First-principles data

Ag2MgSbS4 in I-4 by r²SCAN+rVV10 => total magnetic moment per atom 0.11 μB per atom
LiRuO4 in Cmcm by r²SCAN => total magnetic moment per atom 0.17 μB per atom
CoInZrS3 in Cmcm by r²SCAN => total magnetic moment per atom 0.00 μB per atom
Cr3RhN in Pm-3m by r²SCAN => total magnetic moment per atom 0.00 μB per atom
Co17Ni12 in I-43m by r²SCAN => total magnetic moment per atom 1.38 μB per atom
BaAc2Mn2O7 in I4/mmm by r²SCAN+U => total magnetic moment per atom 0.67 μB per atom
Cr8O21 in P-1 by r²SCAN+U => total magnetic moment per atom 0.00 μB per atom
Ti5Al in Cmmm by r²SCAN => total magnetic moment per atom 0.00 μB per atom
La4PtBr5 in P-1 by r²SCAN+rVV10 => total magnetic moment per atom 0.00 μB per atom
Nb2Cr in I4/mmm by r²SCAN => total magnetic moment per atom 0.11 μB per atom
CuRuO4 in P21/c by r²SCAN => total magnetic moment per atom 0.00 μB per atom
CoPuO4(OH)2 in P-1 by r²SCAN+U => total magnetic moment per atom 0.50 μB per atom